Computed values

## an S vacancy with added N near the interface of amorphous HfO2 on monolayer WS2, 1.5 Å into the monolayer WS2 from interface 1
HSE06+D3(BJ) results
remark: one site in one model; shallow levels aren't counted
energetically favored charge state with E_F at the top of the valence band of monolayer WS2: 1 e
charge state with the lowest formation energy for E_F at the CBM of ML WS2: -1 e